formula  space group  case  theory  remark  result
wz-GaN:Mg,Hf with 12.5% Mg and 12.5% Hf as percentages of all cation sites  -  cell relaxed to zero stress, single Ga36Mg6Hf6N48 SQS, all units switched together via the layered hexagonal phase  HSE06 on r2SCAN+rVV10 geometries  -  calculated band-gap energy (at the transition state) 2.50 eV
AlPd5I2  I4/mmm, No. 139  r2SCAN lattice parameters and atomic positions  LAK + Boltzmann transport with a constant mean free path  not checked against measurements; without dispersion, so weakly bound layers or chains may lie too far apart  transverse orbital magnetoresistance ratio averaged over three axes for field times mean free path of 100 T nm 0.87 %; transverse orbital magnetoresistance ratio averaged over three axes for field times mean free path of 1000 T nm 35 %; orbital magnetoresistance with field parallel to current (average of three axes, B times mean free path = 100 T nm) 0.17 %; orbital magnetoresistance with field parallel to current (average of three axes, B times mean free path = 1000 T nm) 6.7 %